{"formula": "step in which adsorbed CCHCHCHC and adsorbed O react to give adsorbed CCHCCHC and adsorbed OH on Ru(0001)", "xc": "harmonic transition-state theory on rev-vdW-DF2", "remark": "this method missed its lab check on barriers; the barrier may be too low, as DFT didn't follow the whole path", "log10 k_fwd (s⁻¹ per site, unit coverages) at 200 °C": -12.1, "log10 k_fwd (s⁻¹ per site, unit coverages) at 300 °C": -7.7, "log10 k_fwd (s⁻¹ per site, unit coverages) at 400 °C": -4.6, "log₁₀(k_−1/s⁻¹), reverse step, per site with θ = 1 for each reacting adsorbate, T = 300 °C": 2.6}
{"formula": "cyclo[CCHCH(O)CHCHCH](ads) + O(ads) → cyclo[CCCH(O)CHCHCH](ads) + OH(ads) on Mo(321)", "xc": "harmonic transition-state theory on rev-vdW-DF2", "remark": "this method missed its lab check on barriers", "log10 k_fwd (s⁻¹ per site, unit coverages) at 200 °C": 1.9, "log10 k_fwd (s⁻¹ per site, unit coverages) at 300 °C": 3.9, "log10 k_fwd (s⁻¹ per site, unit coverages) at 400 °C": 5.3, "log₁₀(k_−1/s⁻¹), reverse step, per site with θ = 1 for each reacting adsorbate, T = 300 °C": 2.3}
{"formula": "the reaction CH3C(O)2CHC(CH2)O* → CH3C(O)2CC(CH2)O* + H* on Rh(211)", "xc": "harmonic transition-state theory on r²SCAN+rVV10//rev-vdW-DF2", "remark": "the same calculation in rev-vdW-DF2 missed its lab check on barriers; the slab's lower magnetic state isn't used", "base-10 logarithm of the forward reaction rate constant in s⁻¹ at 200 °C": 5.6, "base-10 logarithm of the forward reaction rate constant in s⁻¹ at 300 °C": 7.0, "base-10 logarithm of the forward reaction rate constant in s⁻¹ at 400 °C": 8.0, "log₁₀(k_−1/s⁻¹), reverse step, per site with θ = 1 for each reacting adsorbate, T = 300 °C": 5.7}
{"formula": "fragmentation of adsorbed CHNH into CH and NH adspecies on Si-terminated t-MoSi2(112)", "xc": "harmonic transition-state theory on rev-vdW-DF2", "remark": "this method missed its lab check on barriers", "base-10 logarithm of the forward reaction rate constant in s⁻¹ at 200 °C": 5.6, "base-10 logarithm of the forward reaction rate constant in s⁻¹ at 300 °C": 6.9, "base-10 logarithm of the forward reaction rate constant in s⁻¹ at 400 °C": 7.8}
{"formula": "elementary step CH3CH* + * → CH2CH* + H* on Ir(111)", "xc": "harmonic transition-state theory on RPBE//rev-vdW-DF2", "base-10 logarithm of the forward reaction rate constant in s⁻¹ at 200 °C": 8.9, "base-10 logarithm of the forward reaction rate constant in s⁻¹ at 300 °C": 9.6, "base-10 logarithm of the forward reaction rate constant in s⁻¹ at 400 °C": 10.1, "log₁₀(k_−1/s⁻¹), reverse step, per site with θ = 1 for each reacting adsorbate, T = 300 °C": 7.7}